r²SCAN+rVV10 run on Si₀.₅₁Al₀.₄₉O₁.₇₅₅ glass (remark: a learned potential made the glass) finished: density ρ = 2.603 g/cm³, Young modulus = 86.487 GPa, average cation coordination = 4.186, mean bond length = 1.714 Å, energy of formation from the elements = -3.038 eV/atom
r²SCAN+rVV10 run on La₀.₃₉Al₀.₃₅Hf₀.₂₆OxNy glass (N/(N+O) = 0.5) (remark: a learned potential made the glass) finished: density ρ = 6.358 g/cm³, Young modulus = 109.395 GPa, average cation coordination = 5.258, mean bond length = 2.234 Å, energy of formation from the elements = -2.500 eV/atom
r²SCAN+rVV10 run on LaOxNy glass (N/(N+O) = 0.21) (remark: a learned potential made the glass) finished: density ρ = 6.03 g/cm³
r²SCAN+rVV10 run on Ge₈Sb₉Te₈₃ glass (remark: a learned potential made the glass) finished: density ρ = 5.670 g/cm³, Young modulus = 21.103 GPa, mean coordination = 2.436, mean bond length = 2.809 Å, energy of formation from the elements = 0.079 eV/atom